First-principles data

1. cubic diamond (carbon), point defect Pt_C: r2SCAN with HSE06 band edges zero-phonon transition energy for electron capture by the q = +1 defect 2.66 eV, structural relaxation energy after a defect of charge +1 captures an electron 0.30 eV, mean phonon energy ħω for electron capture at q = +1 84 meV, lower bound on the Huang–Rhys factor S for electron capture in charge state +1 3.6, classical activation energy for non-radiative electron capture by a centre of charge +1 4.61 eV, free-to-bound emission peak (radiative electron capture, initial q = +1) 2.36 eV
2. CaTe2 (space group Pa-3), F on Te's site: r2SCAN+rVV10 with HSE06 band edges zero-phonon transition energy for electron capture by the q = +1 defect 1.64 eV, structural relaxation energy after a defect of charge +1 captures an electron 1.23 eV, mean phonon energy ħω for electron capture at q = +1 9 meV, lower bound on the Huang–Rhys factor S for electron capture in charge state +1 131.6, classical activation energy for non-radiative electron capture by a centre of charge +1 0.03 eV
3. tetragonal In₃AlSb₄ (space group I4̄2m, No. 121), point defect Sb_In, Wyckoff 4d, x = 0, y = 0.5, z = 0.25: r2SCAN+rVV10 with HSE06 band edges (remark: further charges may be stable) zero-phonon transition energy for electron capture by the q = +2 defect 0.56 eV, structural relaxation energy after a defect of charge +2 captures an electron 0.11 eV, mean phonon energy ħω for electron capture at q = +2 19 meV, lower bound on the Huang–Rhys factor S for electron capture in charge state +2 5.7, classical activation energy for non-radiative electron capture by a centre of charge +2 0.45 eV, free-to-bound emission peak (radiative electron capture, initial q = +2) 0.45 eV
4. C4H8Li2O8 (space group P-1), F on O's site, site 2i at 0.34 0.23 0.47: r2SCAN+rVV10 with HSE06 band edges 0–0 transition energy for hole capture starting from charge state 0 3.70 eV, structural relaxation energy after a defect of charge 0 captures a hole 2.01 eV, mean energy of the phonons coupled to hole capture by a centre of charge 0 117 meV, S (Huang–Rhys, lower bound) for h⁺ capture at q = 0 17.2, classical hole capture barrier from the configuration coordinate diagram (initial charge 0) 0.35 eV, PL peak position for radiative hole capture by the 0 charge state 1.69 eV